First-principles data

Hf2ZrTiO8 (I-4); GGA-PBEsol (remark: doubtful: the cell and its end members may not have kept one structure); mixing enthalpy with respect to I41/a HfZrO4 and I41/a HfTiO4: 3.672 meV/atom